At the r2SCAN level, the CoSn4(110) surface (space group Ccce) (10.9 Å film) (remark: doubtful) shows a work function of 4.33 eV.
At the r2SCAN level, a (010) film of Sr3PdCu (about 8 Å thick (on the ordered crystal's own axes)) shows a work function of 2.64 eV.
According to LDA (VWN), ordered Ba0.5Sr0.25Ca0.25O (space group P4/mmm) has a calculated VBM–CBM gap of 2.00 eV.
According to r2SCAN, MnSn2Te4 (space group C2/m) (remark: doubtful: it includes the strain energy of another functional's geometry) has a ΔHf of -0.25 eV per atom.
At the LDA level, the NbTi2(001) surface (space group I4/mmm) (17.5 Å film) (remark: doubtful: it includes the strain energy of another functional's geometry) shows a surface energy σ of 1.90 J m⁻².
According to SevenNet-0 (machine-learned potential), Y6GeTe3Se2 (space group C2/m) has an atomic volume of 27.0 Å3/atom.
At the r2SCAN level, a (100) film of Hf2MgNi2 (about 7 Å thick (on the ordered crystal's own axes)) shows a work function of 4.01 eV.
At the r2SCAN+rVV10 level, a neutral Si vacancy (5-fold site) in BaPtSi3 (space group I4mm) (25-atom cell, from the pure elements) (remark: doubtful: it includes the strain energy of another functional's geometry) shows a defect formation energy of 1.12 eV.